Simulation summary

Crystal	Symmetry	Case	Functional	E$_{form}$ [eV]
TiHfTaSe6	P3m1	neutral Se vacancy (site 4 of 6), 36-atom cell, from the pure elements	r2SCAN+D3(BJ)	2.60